DFT results

MACE-MPA-0 (machine-learned potential) gives the (101̄1) facet of Ni₂Sn₃ (R3̄c) (film 10.5 angstroms in thickness) a surface energy γ of 0.89 J m⁻².
PET-OMat-S (machine-learned potential) gives MoNi₅ (P6̄2m) a volume of 11.5 Å3/atom.
DFT-LDA predicts that a Li_Ga center (10-fold site) in BaZn₂Ga₆ (P4/mmm) (1/24 substitution) (remark: doubtful: it includes the strain energy of another functional's geometry) has a substitutional energy of -0.94 eV.
HSE predicts that the (100) facet of Ba₂Ag₃Se₂S₂ (I4/mmm) (film 7.1 angstroms in thickness) (remark: doubtful) has an electronic density of states near the Fermi level (within about 0.2 eV) of 0.162 states/eV per atom.
HISS gives the (100) surface of Nb3MoRu2 (Cmmm) (8.9 Å film) (remark: doubtful: it includes the strain energy of another functional's geometry) a surface energy γ of 2.99 J m⁻².
HSE predicts that the (100) facet of Sc₂Ga₃AlN₆ (C2/m) (film 9.1 angstroms in thickness) has a computed minimum direct band gap of 2.290 eV.
r²SCAN predicts that beta-Zn₃As₂O₆ has a formation energy from the elements of -1.51 eV/atom.
GGA-PBEsol predicts that a S_N center in Ba₆PdN (R3̄) (1/4 substitution) has an electronic density of states near the Fermi level (within about 0.4 eV) of 1.063 states/eV per atom.
HSEsol predicts that the (110) facet of VIr₂Zn (P4/mmm) (film 5.9 angstroms in thickness) has a computed bandgap of 0.00 eV.
GGA-PBEsol predicts that the (010) facet of Ag₇Zn₂Ga₂ (Imm2) (film 5.9 angstroms in thickness) has an E_vac − E_F of 4.33 eV.
HSE predicts that a 2D sheet of ZrNCl has a computed maximum gap around the Fermi energy of 2.921 eV and a computed occupied-unoccupied gap of 2.921 eV.
HSE gives a Sr_Ag center in L1₂-ordered Pt₃Ag (1/8 substitution) an electronic density of states near the Fermi level (within about 0.4 eV) of 0.666 states/eV per atom.
mBEEF gives Mg₂Pd (I4/mcm) (remark: doubtful) an electronic density of states near the Fermi level (within about 0.2 eV) of 0.243 states/eV per atom.
GGA-PBEsol predicts that MgAu₂ZnAl (P3m1) has an electronic density of states near the Fermi level (within about 0.2 eV) of 0.256 states/eV per atom.
WC predicts that a Br_B center (next to 2 C) in boron carbide (B₁₃C₂) (1/26 substitution) has an electronic density of states near the Fermi level (within about 0.4 eV) of 0.187 states/eV per atom.
r²SCAN gives Nb6PtAl (Pm-3) an electronic density of states near the Fermi level (within about 0.4 eV) of 1.135 states/eV per atom.